the aqueous cleavage of the Si-Si bond of SiH2(OH)-Si(GeH3)3 (a cluster model of SiGe) by HF2⁻, 3 further explicit waters, etchant at 1 mol/L, associative path / r²SCAN-D4/SMD//B3LYP-D4 (remark: this method missed its lab check) / effective activation Gibbs energy at 25 °C (maximum rise above the lowest preceding minimum, reactants included): 54.7 kJ mol⁻¹ / log10(k_Eyring/s⁻¹) per bond at 25 °C with 1 mol/L etchant: 3.2
aqueous cleavage of the Si-O bond of Si(OSi(OH)3)2F-OSi(OH)3 (a cluster model of SiO2) by H3PO4, 3 further explicit waters, etchant at 1 mol/L, associative path / ωB97M-V/C-PCM//B3LYP-D4 (remark: this method missed its lab check) / effective activation Gibbs energy at 25 °C (maximum rise above the lowest preceding minimum, reactants included): 82.5 kJ mol⁻¹ / log10(k_Eyring/s⁻¹) per bond at 25 °C with 1 mol/L etchant: -1.7
Si–N bond cleavage by HF at Si(OH)₂-NH in the Si(OH)₂NH(SiH₂NH) ring (silicon nitride cluster model) in aqueous solution, 3 further explicit waters, etchant at 1 mol/L, an alternative to the lowest path found, associative path / PBE0-D3(BJ)/SMD//B3LYP-D4 (remark: this method missed its lab check; ωB97M-V's Si-N barriers are far below those from measured etch rates) / effective activation Gibbs energy at 25 °C (maximum rise above the lowest preceding minimum, reactants included): 23.5 kJ mol⁻¹
the aqueous cleavage of the Si-O bond of Si(CH3)(OH)2-OSi(OH)3 (a cluster model of a low-k organosilicate) by HF2⁻, 3 further explicit waters, etchant at 1 mol/L, an alternative to the lowest path found, associative path / LC-ωPBE-D3(BJ)/SMD//B3LYP-D4 (remark: this method missed its lab check) / effective activation Gibbs energy at 25 °C (maximum rise above the lowest preceding minimum, reactants included): 64.7 kJ mol⁻¹